Crystal, Space group, Case, Theory, Remark, Result
F5H4K, "I4_1/a, #88", -, HSE06 hybrid DFT, -, calculated largest Eg near the Fermi energy 9.796 eV; calculated HOMO-LUMO gap 9.796 eV
BaGe2PtSn, "I4mm, #107", "Pt-site Pd, 1 of 5 replaced", vdW-DF3-opt2, doubtful: it includes the strain energy of another functional's geometry, ΔE_sub 0.3 eV
dipotassium hexafluorostannate, "P-3m1, #164", -, SevenNet-l3i5 (machine-learned potential), -, volume per atom 16 Å^3/atom
AuPt2, -, "film, in (0001) orientation,, slab thickness ca. 14 Å, Miller indices {111} referred to the underlying cubic lattice", HLE17, -, work function Φ 6.7 eV
Ba2RuInO6, Fm-3m, "Sn substituting for In, 1 in 4", r2SCAN meta-GGA, not the ground state, lattice parameter along the a axis 8.200 Å; average distance from the dopant site to its 6 nearest neighbors 2.073 Å; change in average atomic volume -0.561 %
Pd9ZnZr2, "P4/mmm, #123", "Zr-site Ta, 1 of 4 replaced", DFT-LDA, doubtful: it includes the strain energy of another functional's geometry, ΔE_sub 1.1 eV
Sb3Se4, "R-3m, #166", "Se-site P (3-fold site), 1 of 16 replaced", r²SCAN+D3(BJ), doubtful, ΔE_sub 0.2 eV
(001)-oriented IrLi4O5 surface, "I4/m, #87", slab thickness = 7.8 Å, HSE06 hybrid DFT, -, calculated band gap 0.0 eV
IrO8Ru3, "R-3, #148", -, r2SCAN meta-GGA, -, ΔH_mix relative to RuO2 (Pa-3) and IrO2 (Pa-3) -12.59 meV/atom
Y2OsNiSi3Ge, Pm, -, r2SCAN meta-GGA, -, lattice parameter along the a axis 4.086 Å; b 4.033 Å; c lattice constant 8.710 Å; D_calc 6.945 g/cc; mean NN distance 2.501 Å; Ge–neighbour distance averaged over the 3 closest atoms 2.403 Å
Ga2AlAsTe3, Cm, "(010) surface, 10.2 Å film", HSE06 hybrid DFT, -, E_surf 0.4 J m-2
Fe5B2Si, Fmmm, -, HSE06 hybrid DFT, -, D(E) averaged from about 0.4 eV below to about 0.4 eV above EF 0.285 states/eV per atom; spin polarisation in the vicinity of the Fermi level -36.41 %; largest on-site spin moment 2.796 μ_B